Computed values

[PET-OMAD-S (machine-learned potential)] HgBeS₂ [P4̄m2] (remark: doubtful: the cell and its end members may not have kept one structure): energy of mixing from BeS and HgS in the F-43m structure = 72.02 meV/atom